Calculated properties

Crystal  Case  Theory  Mean density of states in a window of roughly ±0.2 eV centred on E$_F$ [states/eV per atom]
NaCl-type yttrium arsenide(001) surface  thickness t = 17.5 Å  DFT (PBE)  0.095